A vacant oxygen site in monoclinic hafnium oxide (charge +1, spin 1/2, on the O site with 3 Hf at a mean 2.08 Å, about C1 symmetry, nucleus: Hf with 6 O at 2.03 to 2.22 Å, 3.44 Å from the atom with the most spin) was studied in DD-PBE0 on HSE06 geometries (remark: hardly checked against measurements for such a metal; the orbital term is left out, and may be large; the isotropic part lacks core polarization), where its ¹⁷⁷Hf isotropic hyperfine parameter a_iso equals 61.0 MHz and its axial part (A∥ − A_iso)/2 of the ¹⁷⁷Hf hyperfine tensor equals 9.03 MHz.